First-principles data

According to r2SCAN meta-GGA, LaZn9Al2 (space group I41/amd, no. 141) has a shear modulus G of 46.2 GPa, an elastic modulus (E) of 118 GPa, a Poisson ratio (ν) of 0.28, a mass density of 6.67 g cm⁻³, a hydrostatic bulk modulus of 87.8 GPa and an AU of 0.03.
At the r2SCAN meta-GGA level, Y5Si2Sb (space group I4/mcm) shows a shear modulus G of 35.5 GPa, an elastic modulus (E) of 89.6 GPa, a Poisson ratio (ν) of 0.26, a mass density of 5.01 g cm⁻³, a hydrostatic bulk modulus of 62.7 GPa and an AU of 0.84.